DFT results

According to r2SCAN meta-GGA, V2Te2O9 (space group Fdd2) has a me*[001] of 5.1 m₀ and an electron effective mass along a of 6.5 m₀.
According to r2SCAN meta-GGA, beryllium diphosphide (BeP2) (space group P41212) has an ab-plane effective electron mass of 1.1 m₀ and a me*[001] of 0.71 m₀.
According to r2SCAN+rVV10, EuICl (space group Pnma) has an effective electron mass in the b direction of 0.46 m₀, an electron effective mass along a of 0.51 m₀ and a me*[001] of 0.58 m₀.
According to r2SCAN+rVV10, Cs2SrBr2Cl2 (space group I4/mmm) has an ab-plane effective electron mass of 0.39 m₀ and a me*[001] of 0.44 m₀.
At the r2SCAN meta-GGA level, the bismuth scandium iridium oxide BiSc2IrO8 (space group Cmmm) shows an effective electron mass in the b direction of 4.7 m₀, an electron effective mass along a of 9.8 m₀ and a me*[001] of 33 m₀.
At the r2SCAN meta-GGA level, Na3In3OsO8 (space group R-3m) shows an ab-plane effective electron mass of 5.9 m₀ and a me*[001] of 13 m₀.
At the r2SCAN meta-GGA level, Ag2GaBS4 (space group I-4) shows an ab-plane effective electron mass of 0.23 m₀ and a me*[001] of 0.22 m₀.
At the r2SCAN+rVV10 level, manganese phosphorus trisulfide (MnPS3) (space group C2/m) shows a me* at 2° from a of 0.81 m₀, an effective electron mass in the b direction of 0.86 m₀ and a me* at 2° from the ab-plane normal of 7.9 m₀.
At the r2SCAN+U level, the calcium molybdenum oxide CaMo2O4 (space group Pnma) shows a me*[001] of 3.4 m₀, an effective electron mass in the b direction of 4.0 m₀ and an electron effective mass along a of 4.3 m₀.
At the r2SCAN+rVV10 level, the platinum gold fluoride PtAu2F8 (space group P-1) shows an electron effective mass along a of 0.87 m₀ and an electron effective mass at 12° from the normal to the ac plane of 18 m₀.
According to r2SCAN meta-GGA, the manganese rhodium vanadium selenide MnRhVSe4 (space group P1) has a CB effective mass me* at 28° from the a* direction of 0.49 m₀, an electron effective mass me* at 4° to [1−1−1] of 0.55 m₀ and an electron effective mass me* at 2° to [1−11] of 1.9 m₀.
According to r2SCAN meta-GGA, Mg2(O2)F5 (space group Cmmm) has an electron effective mass along a of 2.9 m₀ and an effective electron mass in the b direction of 18 m₀.
At the r2SCAN+rVV10 level, C8H6Br2Cu2N4 (space group P21/c) shows a conduction-band effective mass at 17° from the c axis of 2.6 m₀, a CB effective mass me* at 17° from the a* direction of 5.9 m₀ and an effective electron mass in the b direction of 9.0 m₀.
At the r2SCAN+rVV10 level, C17H22N2O2 (space group P1) shows a me* at 15° from a of 0.97 m₀ and an electron effective mass at 15° from the normal to the ac plane of 1.8 m₀.
At the r2SCAN+rVV10 level, Rb2PdICl3 (space group Amm2) shows a me*[001] of 0.48 m₀, an effective electron mass in the b direction of 0.77 m₀ and an electron effective mass along a of 8.4 m₀.
At the r2SCAN+rVV10 level, C32H24N2O2 (space group C2) shows an effective electron mass in the b direction of 3.4 m₀ and a me* at 11° from the ab-plane normal of 12 m₀.
According to r2SCAN+rVV10, Ba6Sb3P (space group P21/c) has a me* at 12° from a of 0.29 m₀, an effective electron mass in the b direction of 0.35 m₀ and a me* at 12° from the ab-plane normal of 0.38 m₀.
According to r2SCAN+rVV10, the magnesium protactinium bromide MgPaBr6 (space group C2/m) has a conduction-band effective mass along the [101] axis of 3.4 m₀ and a conduction-band effective mass along the [10−1] axis of 35 m₀.
At the r2SCAN+U level, NiCrO(PO4) (space group C2/c) shows an electron effective mass me* at 5° to [10−1] of 0.63 m₀, an effective electron mass in the b direction of 2.4 m₀ and an electron effective mass me* at 9° to [101] of 7.0 m₀.
According to r2SCAN+rVV10, the potassium cerium actinium telluride K2CeAcTe4 (space group P2/m) has an effective electron mass in the b direction of 13 m₀.
According to r2SCAN meta-GGA, BaYBO4 (space group P21/m) has a conduction-band effective mass at 6° from the c axis of 0.84 m₀, an effective electron mass in the b direction of 0.85 m₀ and a CB effective mass me* at 6° from the a* direction of 3.9 m₀.
According to r2SCAN meta-GGA, the strontium iridium fluoride SrIrF6 (space group R-3) has an ab-plane effective electron mass of 21 m₀ and a me*[001] of 11 m₀.
According to r2SCAN+U, the barium iron molybdenum oxide Ba3Fe2MoO9 (space group P-3m1) has an ab-plane effective electron mass of 1.7 m₀ and a me*[001] of 3.7 m₀.
According to r2SCAN+rVV10, C15H10CdO6 (space group P2/c) has an effective electron mass in the b direction of 5.8 m₀, a conduction-band effective mass at 2° from the c axis of 6.4 m₀ and a CB effective mass me* at 2° from the a* direction of 12 m₀.